DFT results

According to optPBE-vdW, a neutral missing Zr atom (VZr) in monoclinic ordered Hf₀.₅Zr₀.₅S₂ (C2/c) (36-atom cell, from the pure elements) (remark: doubtful: it includes the strain energy of another functional's geometry) has a ΔEf of 8.21 eV.
At the GGA-PBEsol level, a neutral missing Mo atom (VMo) (site 3 of 4) in monoclinic W₅Mo₇ (P2/m) (24-atom cell, Mo-rich) shows a ΔEf of 3.26 eV.
At the r²SCAN level, a neutral interstitial N atom (Nᵢ) in tetragonal TiPt₆In (P4/mmm) (32-atom cell, from the pure elements) shows a ΔEf of 2.54 eV.
According to r²SCAN, a neutral Sb-on-S antisite (2-fold site) in AuSbS2 (P-1) (32-atom cell, from the pure elements) (remark: doubtful: it includes the strain energy of another functional's geometry) has a ΔEf of 1.72 eV.
According to GGA-PBEsol, a neutral Ti vacancy (site 2 of 5) in Ti7WCu8 (Amm2) (32-atom cell, from the pure elements) has a ΔEf of 3.10 eV.
According to vdW-DF, neutral Nb on the Pd site (NbPd) (site 5 of 5) in tetragonal NbPd₁₄Ag (P4/mmm) (32-atom cell, from the pure elements) (remark: doubtful: it includes the strain energy of another functional's geometry) has a ΔEf of -1.23 eV.
According to HSE06, neutral Ir on the Ta site (IrTa) in hexagonal Ta₂IrAl₃ (P6₃/mmc) (36-atom cell, from the pure elements) (remark: doubtful: it includes the strain energy of another functional's geometry) has a ΔEf of -0.05 eV.
According to optB88-vdW, neutral W on the Mo site (WMo) (site 2 of 2) in trigonal WTiMo₂S₈ (P3m1) (36-atom cell, from the pure elements) (remark: doubtful: it includes the strain energy of another functional's geometry) has a ΔEf of 0.24 eV.
At the HSE06 level, neutral P on the In site (PIn) (next to 1 P and 4 Sb) in triclinic ordered InP₀.₅Sb₀.₅ (P1̄) (36-atom cell, from the pure elements) (remark: doubtful: it includes the strain energy of another functional's geometry) shows a ΔEf of 0.47 eV.
At the r²SCAN level, a neutral interstitial H atom (Hᵢ) in monoclinic Mg₂CdO₃ (Cc) (36-atom cell, from the pure elements) shows a ΔEf of 1.10 eV.
According to rVV10, a neutral missing S atom (Va_S) (site 1 of 7) in monoclinic W₃VS₇Se (Pm) (24-atom cell, from the pure elements) has a ΔEf of 3.12 eV.
At the rev-vdW-DF2 level, neutral Rh on the Pd site (RhPd) in tetragonal Y₄Rh₃Pd (P4/mmm) (32-atom cell, from the pure elements) (remark: doubtful: it includes the strain energy of another functional's geometry) shows a ΔEf of 0.25 eV.
According to r2SCAN-L, a neutral interstitial N atom (Nᵢ) in tetragonal Mg₃La₄Ag (P4/mmm) (32-atom cell, from the pure elements) (remark: doubtful: it includes the strain energy of another functional's geometry) has a ΔEf of -2.70 eV.
According to SevenNet-0 (machine-learned potential), a neutral missing Sc atom (VSc) (site 2 of 3) in tetragonal Sc₂InN₃ (P4/mmm) (48-atom cell, from the pure elements) has a ΔEf of 6.48 eV.
According to GGA-PBEsol, a neutral Si vacancy (site 6 of 11) in Ge3Si11C2 (P1) (32-atom cell, from the pure elements) (remark: doubtful: it relaxed to a cell whose proportions differ from the given one's by over 8%) has a ΔEf of 1.27 eV.
At the vdW-DF-C09 level, a neutral interstitial B atom (Bᵢ) in tetragonal Pt₅ZnAs (P4/mmm) (28-atom cell, from the pure elements) (remark: doubtful: it includes the strain energy of another functional's geometry) shows a ΔEf of 0.37 eV.